We ran r2SCAN+rVV10 on atomic H adsorbed on clean Ni(100) (coverage of 1.04 nm⁻²) and found that its shortest H-Ni bond length between adsorbate and surface is 1.83 angstrom.
When atomic H adsorbed on Al/Ni-terminated NiAl(110) precovered with 8.5 CO per nm² (0.94 nm² surface supercell) is calculated with rev-vdW-DF2, the minimum adsorbate–surface H–Ni distance is 1.62 angstrom and the minimum adsorbate–surface H–Al distance is 1.93 angstrom.